Simulation summary

Compound; Symmetry; Functional; Shear modulus μ [GPa]; E-modulus [GPa]
Al4Mo6O15; P1; r2SCAN+U; 66; 176
Fe2CoRhAl4; R-3m; DFT (PBEsol); 122; 303